DFT results

Crystal  Space group  System  Theory  Remark  Result
MgScGaO4  R3m  -  PBEsol  -  frequency of the lowest Γ-point optical mode (negative values denote imaginary frequencies) 119.4 cm⁻¹; average high-frequency dielectric constant 3.984; mean long-wavelength refractive index 1.996; birefringence (n_e − n_o) -0.079
rutile tin dioxide  -  ε_biax = -1% in the (001) plane  MACE-MPA-0 (machine-learned potential)  -  frequency of the lowest Γ-point optical mode (negative values denote imaginary frequencies) 102.6 cm⁻¹
ZrGe2SiO8  Cmmm  -1.6% biaxial strain in the (001) plane  PBEsol  -  frequency of the lowest Γ-point optical mode (negative values denote imaginary frequencies) -118.5 cm⁻¹; average high-frequency dielectric constant 4.524; mean long-wavelength refractive index 2.127
wurtzite indium antimonide  -  ε_biax = +1% in the (0001) plane  LDA  -  frequency of the lowest Γ-point optical mode (negative values denote imaginary frequencies) 28.13 cm⁻¹
hafnium aluminum carbide (HfAlC₂)  R3̄m  -  SevenNet-0 (machine-learned potential)  -  frequency of the lowest Γ-point optical mode (negative values denote imaginary frequencies) 196.1 cm⁻¹
vanadium platinum palladium silicide (VPtPd₂Si₄)  Pm  -  PET-OMat-S (machine-learned potential)  -  frequency of the lowest Γ-point optical mode (negative values denote imaginary frequencies) 88.71 cm⁻¹
cubic antiperovskite Ba₃NAs  -  -  PET-OMat-S (machine-learned potential)  -  frequency of the lowest Γ-point optical mode (negative values denote imaginary frequencies) -130.6 cm⁻¹
Ga₄Te₂SeS  P3m1  -  MACE-MPA-0+D3(BJ) (machine-learned potential)  -  frequency of the lowest Γ-point optical mode (negative values denote imaginary frequencies) 13.96 cm⁻¹
ScGaN2  P-4m2  -  PBEsol  -  frequency of the lowest Γ-point optical mode (negative values denote imaginary frequencies) 193.6 cm⁻¹; average high-frequency dielectric constant 6.601; mean long-wavelength refractive index 2.569; birefringence (n_e − n_o) 0.012
inverse Heusler Mn2CoAl  F-43m  -  PBEsol  doubtful  frequency of the lowest Γ-point optical mode (negative values denote imaginary frequencies) 258.3 cm⁻¹
CaMgAsI  Pmm2  +1% biaxial strain in the (001) plane  PBEsol  -  frequency of the lowest Γ-point optical mode (negative values denote imaginary frequencies) 36.91 cm⁻¹; average high-frequency dielectric constant 5.494; mean long-wavelength refractive index 2.344
YInZr2N4  Cmmm  -  PET-OMat-S (machine-learned potential)  -  frequency of the lowest Γ-point optical mode (negative values denote imaginary frequencies) 102.7 cm⁻¹
C40 tantalum disilicide  -  -  PET-OMat-S (machine-learned potential)  -  frequency of the lowest Γ-point optical mode (negative values denote imaginary frequencies) 106.1 cm⁻¹
Y₃O₄Cl  P4/mmm  -  MACE-MPA-0 (machine-learned potential)  -  frequency of the lowest Γ-point optical mode (negative values denote imaginary frequencies) -91.82 cm⁻¹
Pd3Ni5  P2/m  -  MEAM (force field)  -  frequency of the lowest Γ-point optical mode (negative values denote imaginary frequencies) 77.79 cm⁻¹
GaBP₂  P3m1  uniaxial strain ε = +2% along [0001]  PET-MAD-S 1.6 (machine-learned potential)  -  frequency of the lowest Γ-point optical mode (negative values denote imaginary frequencies) 139.1 cm⁻¹
SrBiO₂I  Cmcm  ε_biax = -1% in the (010) plane  PBEsol  -  frequency of the lowest Γ-point optical mode (negative values denote imaginary frequencies) 56.71 cm⁻¹; average high-frequency dielectric constant 5.074; mean long-wavelength refractive index 2.252
cubic cesium lead fluoride  -  ε_biax = -2% in the (001) plane  LDA  -  frequency of the lowest Γ-point optical mode (negative values denote imaginary frequencies) -112.4 cm⁻¹
NaMgPO₃  Cmcm  -  PBEsol  -  frequency of the lowest Γ-point optical mode (negative values denote imaginary frequencies) -810.1 cm⁻¹
merenskyite (palladium ditelluride)  -  fixed NiTe₂ cell  rev-vdW-DF2  -  frequency of the lowest Γ-point optical mode (negative values denote imaginary frequencies) 94.92 cm⁻¹
hafnium chromium nitride (HfCrN₂)  P6̄m2  -  PET-OMat-S (machine-learned potential)  -  frequency of the lowest Γ-point optical mode (negative values denote imaginary frequencies) 185.9 cm⁻¹
TiTa  Cmmm  +2.4% uniaxial strain along [100]  EAM (force field)  -  frequency of the lowest Γ-point optical mode (negative values denote imaginary frequencies) 75.25 cm⁻¹
GeSi2  I-4m2  +0.5% biaxial strain in the (001) plane  LDA  -  frequency of the lowest Γ-point optical mode (negative values denote imaginary frequencies) 94.82 cm⁻¹
ordered GaP₀.₅As₀.₅  P3m1  ε_biax = -1% in the (101̄0) plane  GFN1-xTB (tight binding)  -  frequency of the lowest Γ-point optical mode (negative values denote imaginary frequencies) 56.98 cm⁻¹